crystal	symmetry	case	theory	result
ordered Hf0.5Zr1.5VN3	P-1, No. 2	neutral N_i, 24-atom host supercell	rev-vdW-DF2	density of states within about 0.4 eV of the Fermi energy 0.348 states/eV per atom
Ga3Al4N7	Cm, No. 8	Fe_Ga (site 3 of 3), site fraction 1/6	MACE-MPA-0 (machine-learned potential)	energy of substitution 2.28 eV